Nb2N (P-31m), Ag on Nb's site, rich limits set by the pure elements or spontaneous vacancies, ignoring other compounds
functional: RPBE on r2SCAN geometries
remark: not checked against measurements
E_sol(Ag), Nb-rich, μ_Ag = E_bulk(Ag): 3.18 eV
E_sol(Ag), N-rich, μ_Ag = E_bulk(Ag): 1.96 eV

Ga-doped wurtzite Al0.67Sc0.33N with Ga on 8.33% of cation sites, +3% biaxially strained (0001) film, disorder represented by a single Al28Sc16Ga4N48 SQS, concerted polarization flip through the flat-layered hexagonal structure
functional: LDA
remark: the same calculation in r2SCAN+rVV10 missed its lab check; real films switch at far lower fields
homogeneous-switching coercive field from the path's steepest slope, forward: 6.8 MV/cm
backward intrinsic coercive field (maximum-slope estimate from the switching path): 6.6 MV/cm

bare Mo(110) versus chlorinated monoclinic HfO2(-111), with 2.3 terminal Cl and 6.9 bridging Cl per nm², initial uptake of MoOCl4 with no inhibitor, precursor pressure of 10 Pa
functional: transition-state theory on optB88-vdW//r2SCAN+rVV10 (no better than guessing on published processes)
remark: r2SCAN+rVV10 missed its lab check on sticking probabilities; first steps on ideal surfaces, not a film's selectivity; the limits are for a further step that takes 1 s or no time; this approach missed its lab check on selectivity; uptake on Mo(110) may be too high
lower limit of log10 of the uptake rate on Mo(110) over that on chlorinated HfO2 (250 °C): 8.2
lower limit of log10 of the uptake rate on Mo(110) over that on chlorinated HfO2 (400 °C): 7.6
lower limit of log10 of the uptake rate on Mo(110) over that on chlorinated HfO2 (550 °C): 7.1
upper limit of log10 of the uptake rate on Mo(110) over that on chlorinated HfO2 (250 °C): 16.4
upper limit of log10 of the uptake rate on Mo(110) over that on chlorinated HfO2 (400 °C): 16.6
upper limit of log10 of the uptake rate on Mo(110) over that on chlorinated HfO2 (550 °C): 16.7

interstitial O in amorphous In-Ga-Zn oxide (In:Ga:Zn = 1:3:2), at a site where it rests at charge 0 as a peroxide ion, with O bonded to Ga at 1.92 Å, Zn at 2.12 Å, and O bonded to Ga at 1.89 Å, Zn at 2.00 Å, Fermi level at the conduction band minimum, against ½O2
functional: r2SCAN
remark: a learned potential made the glass; not checked against measurements, and a related check on crystals missed; a single hole may be bound too weakly; one site in one model
defect formation energy, q = -1: 0.08 eV

gas-phase dissociative ionization e⁻ + SiH(NsBu2) → Si(NsBu2) + H⁺ + 2 e⁻
functional: ωB97M-V//ωB97X-D3(BJ)
remark: not checked against measurements
thermodynamic threshold energy at 0 K: 16.75 eV

amorphous 3:1:1 indium-gallium-zinc oxide, hydroxyl's O at interstitial H (charge -1; with two electrons trapped on metals)
functional: HSE06 ΔSCF on r2SCAN geometries
remark: a learned potential made the glass; most sites may ionize in a larger cell; most sites include a lasting rearrangement of the glass; most sites are probably less stable than at charge +1
O 1s binding energy shift scatter (1σ, 15 sites): 0.39 eV

amorphous SiO2 slab bearing 4.1 OH per square nanometer of surface, band of the antisymmetric C-H stretch of CH3 bonded to C (4 modes per cell) at the reacting site after the step O-H* + O-Hf(NEtMe)3* → (O)2Hf(NEtMe)2* + HNEtMe (earlier: Hf(NEtMe)4 binds at O-H and loses NEtMe as HNEtMe), 1.5 nm² supercell
functional: r2SCAN+rVV10
remark: one small patch, and a learned potential made the glass; the product may have lower forms
average length of the stretching bonds: 1.093 Å
axial component of the bond's Cartesian interatomic force constant: 29.9 eV/Å²

gas-phase dissociation SiHMe → SiH + CH3
functional: CCSD(T)//ωB97X-D3(BJ)
remark: not checked against measurements
dissociation energy at 0 K: 3.10 eV

O-site F in amorphous Ga-Zn mixed oxide ([Ga]:[Zn] = 2:1), at an O site with original bond lengths of 1.82 and 1.84 Å (Ga–O) and 1.95 Å (Zn–O)
functional: r2SCAN
remark: a learned potential made the glass; not checked against measurements; one site in one model; includes a lasting rearrangement of the glass
trap depth Ec − Et (+/-): -0.59 eV

V_O with NH added, near the amorphous Al2O3/amorphous InGaZnO4 interface, depth in a-InGaZnO4 = 1.5 Å, relative to interface 1
functional: r2SCAN
remark: one site in one model; this method missed its lab check
N-H bond length, charge state +2: 1.021 Å
harmonic N-H stretch wavenumber, charge state +2: 3376 1/cm
anharmonic N-H stretch wavenumber, charge state +2: 3197 1/cm
harmonic ω(N-D) at charge state +2: 2467 1/cm
anharmonic N-D stretch wavenumber at charge state +2: 2371 1/cm

gaseous ZrEt
functional: ωB97M-V//PBE0-D3(BJ)
remark: a ground state's spin is unsure
energy of the quartet relative to the doublet: 15.0 kJ/mol

Si/C co-substituted wurtzite AlN (8.33% of cation sites Si, 8.33% of anion sites C), no applied stress, one SQS realization with cell contents Al44Si4C4N44, uniformly poled (one domain)
functional: r2SCAN+rVV10
remark: not checked against measurements
stress-form piezoelectric constant (e33): 1.54 C/m2
stress-form piezoelectric constant (e31): -0.59 C/m2
stress-form piezoelectric constant (e15): -0.29 C/m2
clamped-film piezoelectric coefficient e31,f: -1.02 C/m2

polar Pca2₁ phase of ZrO2 with 6.25 cat.% La and 6.25 cat.% Ta, (001) film, -2% biaxial strain, Zr28La2Ta2O64 SQS cell, single domain, axis 1 = long axis, axis 3 ∥ P (fluorite reference)
functional: LDA
remark: not checked against measurements
elastic tensor component C11: 430 GPa
elastic tensor component C22: 396 GPa
elastic tensor component C33: 397 GPa
elastic tensor component C23: 159 GPa
elastic tensor component C13: 157 GPa
elastic tensor component C12: 203 GPa

amorphous indium zinc oxide with an atomic In:Zn ratio of 1:3, O atom (bonded to 3 Zn at 1.89 to 1.93 Å), quenched, defect-free, sample ID 3
functional: LAK on r2SCAN geometries
remark: such values missed their lab check; a learned potential made the glass
¹⁷O quadrupolar coupling constant C_Q: 3.48 MHz

oxygen-deficient m-ZrO2, S.G. P21/c, 3.12% of the oxygen sublattice vacant without charge compensation, coherent with the polar phase's (111) plane at 0% biaxial strain, in its own energetically preferred orientation, Zr32O62 simulation cell
functional: r2SCAN+rVV10
remark: the monoclinic phase is strongly distorted
unit-cell volume per cation site: 35.32 Å³
(σxx + σyy)/2 with z along the plane normal, tensile positive: 3.4 GPa

InGaZnO4 (R3m) with Ti on 6.25% of the In sites (7.7×10²⁰ cm⁻³), crystal with Ga and Zn in separate layers, periodic array of neutral dopants, at the undoped r2SCAN lattice, no spin-orbit coupling
functional: LAK on r2SCAN geometries
remark: not checked against measurements; dopant states pin the Fermi level, so the carrier count is an estimate
valence-band shift ΔEv relative to the undoped crystal, aligned at the host cores: 0.011 eV
Bloch character retained by the valence band edge: 99 %
titanium character of the valence band edge: 0.0 %
energy shift of the bottom of the conduction band on doping, with the cores of the host atoms lined up: 0.030 eV
spectral weight retained by the conduction band edge: 98 %
fraction of the conduction band edge state on titanium: 0.9 %

Si(110), with one H on each top Si atom, reaction Si-H* + PH3 → Si-PH2* + H2, 1.25 nm² cell
functional: r2SCAN+rVV10
remark: not checked against measurements
adsorbed-product state energy with respect to the isolated reactants: -0.19 eV
reaction energy from the separated reactants to the separated products: -0.17 eV
gaseous product desorption energy: 0.03 eV

bare (110)-oriented tungsten surface, C atom (bonded to H and 2 C, and to W of the surface; one of 2 alike) of intact adsorbed PhSH, θ = 0.88 nm⁻²
functional: RPBE ΔSCF on r2SCAN+rVV10 geometries
remark: not checked against measurements; at best metastable, as a reacted form is lower
core-level C 1s binding-energy shift (relative to C bonded to H and 2 C in gaseous PhSH, 1.39 and 1.39 Å from its heavy neighbours, after adding the adsorbate-free surface's work function): -1.60 eV

otherwise uncovered Si0.5Ge0.5(001)-2×1, commensurate with the silicon lattice at −2.0% strain, reaction GeH2* → GeH* + H* (decomposition of an adsorbed fragment; the group's H moves to a surface Ge atom that is bonded to its site) bridging neighbouring atoms of two dimers in one row (Si and Si), surface cell area 2.36 nm²
functional: RPBE//r2SCAN+rVV10
remark: r2SCAN+rVV10 missed its lab check on barriers; a state with two lone dangling bonds may have a lower, spin-polarized form; one random arrangement of the alloy; other bonds change too
activation energy for the back reaction: 0.95 eV

gas-phase reaction WO(OiPr)4 → WO(OH)(OiPr)3 + propene
functional: PBE0-D3(BJ)
remark: not checked against measurements
heat of reaction at 298 K (ΔH, negative if exothermic): 83.0 kJ mol⁻¹
ΔS_rxn at 298 K and 1 bar: 187 J/(mol K)

a-SiC:H with 42 at.% H (modeled as Si40C44H60), reaction Si-CH3 + HCl → Si-Cl + CH4 of one molecule with one Si-CH3 bond, at one 1.88 Å bond picked for a low transition state and as typical, with the attacked Si bonded to 4 C, and the leaving C to 3 H and 1 Si at angles of 106°, 108° and 120° to the bond
functional: r2SCAN+rVV10
remark: the glass is a bond-switching model; a higher saddle may lie on the way
ZPE of the transition state minus that of the free gas and the empty glass: 0.03 eV

amorphous HfO2 with 6.7 OH per nm², surface O atom (bonded to H and Hf, and to Hf of the adsorbate; donating an H bond to O; level with the adsorbate-free surface's top heavy atom) beside intact adsorbed HfCp(NMe2)3, coverage 0.84 per nm²
functional: r2SCAN ΔSCF on r2SCAN+rVV10 geometries
remark: its lab check passed, but had no case like this; one small patch, and a learned potential made the glass; at best metastable, as a reacted form is lower; a bond of the surface opens
O 1s core ionization energy (relative to the vacuum level of the surface with no adsorbate, calibrated using one experimental peak): 535.50 eV
O 1s relative binding energy (substrate line set to zero): 1.15 eV
initial-state O 1s chemical shift referenced to the substrate signal: 0.45 eV
final-state (screening) contribution to the O 1s binding energy shift from the substrate line: 0.70 eV

Pt segregated at the Σ5 (310)[001] symmetric tilt grain boundary in bcc Mo, most stable solute configuration, Γ = 1/0.78 atoms/nm²
functional: r2SCAN
smallest Pt-Mo spacing around the Pt solute: 2.56 Å
Bader charge on the Pt solute atom: -1.33 e
Voronoi volume of the Pt solute: 16.7 Å³

surface reaction SiCl3* → SiCl2* + Cl* on the Ni-terminated δ-Ni2Si(100) surface (axes b < a < c)
functional: r2SCAN+rVV10//rev-vdW-DF2
remark: not checked against measurements
surface reaction energy ΔE, each adsorbate in its own cell: -0.31 eV

CNC(CH3)NC* → CH3CNC* + CN* on Rh(111)
functional: optB88-vdW//rev-vdW-DF2
remark: not checked against measurements
surface reaction energy ΔE, each adsorbate in its own cell: 1.30 eV

Br-atom loss on electron ionization of gaseous SF2Br (products: SF2⁺ + Br + 2 e⁻)
functional: PBE0-D3(BJ)//ωB97X-D3(BJ)
remark: not checked against measurements
thermodynamic threshold energy at 0 K: 10.70 eV

HfO2:Sn (polar orthorhombic, Pca2_1) with Sn on 3.12% of cation sites and 1.56% of O sites vacant, the vacancies uncompensated, all stresses relaxed to zero, one SQS model Hf31SnO63, homogeneous (not domain-wall) switching with polar and spacer layers swapped
functional: LDA
remark: not checked against measurements
end-point energy difference of the switching path (final minus initial) at fixed dopant arrangement: 21.2 meV per formula unit
½ΔP on switching, c-axis component: 54.6 μC/cm²

the reaction cyclo[C(CH3)(SiI2)CHCHCHCH]* → (MeCp)* + SiI2* on Si-terminated PtSi(011) (axes b < a < c)
functional: harmonic transition-state theory on rev-vdW-DF2
remark: this method missed its lab check on barriers
log10(k1/s⁻¹), forward step, T = 200 °C: -0.1
log10(k1/s⁻¹), forward step, T = 300 °C: 2.4
log10(k1/s⁻¹), forward step, T = 400 °C: 4.1
log10 of the reverse rate constant in s⁻¹ at 300 °C, per site at unit coverages: 3.9

gas-phase dissociative electron attachment e⁻ + TeCl(OEt) → Te(OEt) + Cl⁻
functional: ωB97M-V//ωB97X-D3(BJ)
remark: not checked against measurements
thermodynamic threshold energy at 0 K: -0.85 eV

the gas-phase dissociation ScCl3(NCMe)⁻ → ScCl2(NCMe) + Cl⁻, NCMe: acetonitrile
functional: ωB97M-V//ωB97X-D3(BJ)
remark: not checked against measurements
reaction energy for dissociation at 0 K: 2.73 eV

melt-quenched amorphous InGaZnO4 (quench rate 270 K/ps), O atom (bonded to 1 In, 1 Ga and 1 Zn at 1.84 to 2.07 Å), quenched, defect-free, sample ID 2
functional: r2SCAN with semicore states
remark: such values missed their lab check; a learned potential made the glass
¹⁷O quadrupolar coupling constant C_Q: 3.21 MHz

gas-phase reaction TaI2 → TaI + I
functional: ωB97M(2)//PBE0-D3(BJ)
remark: a ground state's spin is unsure; spin-orbit coupling is treated only roughly
BDE at 298 K: 401.3 kJ mol⁻¹